| compound | case | functional | QTAIM charge of Cs [e] | local magnetic moment on the Cs atom from Hirshfeld partitioning [μB] | net magnetic moment (spin) [μB] | nearest-neighbor Cs–N distance [Å] |
|---|---|---|---|---|---|---|
| Cs adatom on a free-standing graphene sheet with a C monovacancy edged by 3 N dopants, one on each rim site | where it lands | r2SCAN+rVV10 | 0.88 | 0.00 | 0 | 2.86 |